Computed values

optB88-vdW//rev-vdW-DF2 predicts that Al(acac)Cl2 on the Al-terminated Ni2Al3(10-11) slab (acac: acetylacetonate) (remark: the same calculation in rev-vdW-DF2 missed its lab check on binding energies) has a ΔG_ads (harmonic approximation, 200 °C, 10 Pa) of -1.45 eV, a ΔG_ads (harmonic approximation, 300 °C, 10 Pa) of -1.13 eV and a ΔG_ads (harmonic approximation, 400 °C, 10 Pa) of -0.82 eV.

RPBE on r2SCAN geometries gives Au_Ti substitutional defect in amorphous Ti42Si8N50 (averaged over sites) (remark: not checked against measurements; a learned potential made the glass; some hops don't start from their lowest state; other atoms move most in some hops; only 1 site gave a value; sites were chosen for an easy hop of the host's atom) an activation energy offset from titanium self-diffusion by vacancy hopping (migration energy difference minus vacancy binding energy) of 0.78 eV.

HISS predicts that N_O in bixbyite Sc2O3 (total spin moment of 0 μB in the +1 charge state and 1 μB in the 0 charge state) (remark: a lower electronic state was found; the carrier changes its orbital on the way; one vibration describes it poorly; such barriers missed their lab check, and real ones can be far lower) has a ΔE_b for e⁻ capture (Marcus), initial charge state +1 of 0.06 eV, a classical barrier for hole capture at charge state 0 (configuration-coordinate diagram) of 0.03 eV and an activation barrier for capture of a hole at charge 0, Marcus model of 0.10 eV.

LAK on r2SCAN geometries gives an O atom (bonded to 2 In and 2 Zn; 3.64 Å from the defect) at interstitial H (charge +1; as a hydroxyl; nearest metals In at 2.5 Å, In at 2.5 Å, In at 2.6 Å, In at 2.7 Å and In at 3.5 Å) in amorphous In-Zn oxide (In:Zn = 1:2) (remark: such values missed their lab check; a learned potential made the glass; includes a lasting rearrangement of the glass) a ¹⁷O NMR quadrupolar coupling parameter C_Q of 1.83 MHz.

PBEsol on rescaled r2SCAN geometries predicts that the Si-Ti pair (Si on Cu's site and Ti on Cu's site) in Cu (Fm-3m) (108-site supercell, 3.57 Å apart, on lattice sites 3.57 Å apart, sharing 4 host neighbours) (remark: the same calculation in r2SCAN missed its lab check on indium's pairs in Cu and Ag) has a binding energy of the complex (positive if association is favoured) of -0.026 eV.

HSE06 on r2SCAN geometries gives a Ga atom (bonded to 5 O; 3.86 Å from the defect) at interstitial H (charge -1; as H on metal; nearest metals Ga at 1.6 Å, Zn at 2.5 Å, Zn at 3.0 Å, Zn at 3.1 Å and Zn at 3.2 Å) in amorphous Ga-Zn-O with Ga:Zn = 2:1 (remark: such values missed their lab check; a learned potential made the glass; usually not the lowest form at this charge) a gallium-71 quadrupolar coupling C_Q of 30.7 MHz.

HSE06 ΔSCF on r2SCAN+rVV10 geometries gives a surface O atom (bonded to H and 3 Hf; 1.1 Å below the adsorbate-free surface's top heavy atom) beside reacted PCl3 (split into Cl2P (on Hf and O) and Cl (on Hf)) on hydroxylated monoclinic HfO2(-111), with 2.3 terminal OH and 2.3 bridging OH per nm² (coverage 0.76 per nm²) (remark: its lab check passed, but had no case like this; other products may be lower) a BE(O 1s) relative to E_vac of the surface prior to adsorption (single-line experimental calibration) of 537.46 eV and an O 1s core-level shift with respect to the substrate line of 2.27 eV.

r2SCAN+rVV10 predicts that antipolar HfO2 (orthorhombic, Pbca, No. 61) with site occupancies of 3.12% Sc (cation) and 1.56% H (anion) (fully relaxed, single Hf31ScO63H SQS) (remark: not checked against measurements) has an energy above the polar orthorhombic phase (Pca2_1) of -18.2 meV per formula unit.

DD-PBE0 gives O interstitial in an amorphous In-Ga mixed oxide (In:Ga = 3:1 by moles of metal) (site hosting a peroxide (O–O) dimer at q = 0, O neighbours In at 2.11, 2.13 Å, partner O neighbours In at 2.12 Å and Ga at 2.14 Å, n-type limit with E_F at the CBM, O chemical potential from ½O2) (remark: a learned potential made the glass; not checked against measurements, and a related check on crystals missed; one site in one model; includes a lasting rearrangement of the glass) a defect formation energy, q = -2 of -1.17 eV.

PBEsol gives S_i at the pure edge dislocation, b = (1/2)⟨110⟩, in Al (Fm-3m, no. 225) (1/2⟨110⟩(111) slip system, dislocation line along ⟨112⟩, one defect every 9.8 Å along the dislocation) a S nearest-neighbour distance in bulk of 2.23 Å and a Löwdin atomic charge on S (bulk) of -0.01 e.

HSE06 on r2SCAN+rVV10 geometries predicts that P42/nmc-phase HfO2 whose cation sites are 6.25% Y and whose O sites are 1.56% vacant, the vacancies compensating the dopant (epitaxial constraint: polar phase (001), biaxial strain +3%, orientation of lowest energy for this phase, 1 SQS, Hf30Y2O63) (remark: the same calculation in r2SCAN+rVV10 missed its lab check; the tetragonal cell is distorted, and is tetragonal only on average) has a relative energy (polar Pca2_1 film = 0) of -14.3 meV per formula unit.

r2SCAN predicts that an In atom (bonded to 5 O; to 6 O without the defect; 3.49 Å from the defect) at an O vacancy with one H 4.6 Å away (charge +1; as H on metal; the missing O was bonded to 1 In and 3 Zn; the metals nearest to the vacant site are Zn at 1.9 Å, Zn at 2.3 Å, In at 2.6 Å, Zn at 2.9 Å and Ga at 3.2 Å) in non-crystalline InGaZnO4 formed by cooling at 270 kelvin per picosecond (remark: such values missed their lab check, which had only other elements; a learned potential made the glass; includes a lasting rearrangement of the glass) has a ¹¹⁵In nuclear quadrupole coupling constant (C_Q) of 353 MHz and a quadrupolar asymmetry of 0.54.

r2SCAN gives the polar Pca2₁ phase of ZrO2 with 6.25 cat.% La and compensating vacancies on 1.56% of O sites (Zr30La2O63 SQS (one configuration), (111) film strained biaxially by -2%, collective polarization reversal with role reversal of polar and spacer layers) (remark: not checked against measurements) a ferroelectric switching barrier of 34.7 meV per formula unit, an end-point energy difference of the switching path (final minus initial) at fixed dopant arrangement of 30.7 meV per formula unit and a spontaneous polarisation along c, taken as half the switched charge of 43.3 μC cm⁻².

PBEsol gives the band of the torsion of OH bonded to Si (mixed with the motion of the slab's own bonds; 2 modes per cell) at the reacting site before the step O-H* + MoO2Cl2 → O-MoO2Cl* + HCl on 4H-SiC(0001), with one OH on each top Si atom (1.0 nm² cell) (remark: not checked against measurements; an idealized termination; less sure, as it couples to atoms that were held) a surface-normal component of the infrared intensity per cell of 0.1 km/mol.

DD-PBE0 on HSE06 geometries gives the Y_Al–V_Al complex in 2H-AlN (charge -2, spin 1/2, about Cs symmetry, nucleus: N with 3 Al at 1.80 to 1.82 Å, 3.44 Å from the atom with the most spin, mean of 2 alike) an isotropic ¹⁴N hfcc of 1.48 MHz, a ¹⁴N anisotropic hyperfine constant b (A∥ = a + 2b) of 0.93 MHz, a ¹⁴N nuclear quadrupole coupling constant of -0.64 MHz and an atomic spin population (Voronoi partitioning) of 0.016 electrons.

HSE06 gives an N dangling bond backed by two Ga and one Al, with the N replaced by Se, near the Si3N4/polar Al0.25Ga0.75N interfaces (1.1 Å inside Al0.25Ga0.75N from interface 2, Si3N4/Al0.25Ga0.75N on the (000-1) N face) (remark: one site in one model; includes a wider rearrangement of the stack; not checked against measurements) a passivation reaction energy (negative if exothermic) exchanging atoms with trigonal Se and N2 molecules (Fermi level at mid-gap of Al0.25Ga0.75N) of -2.66 eV.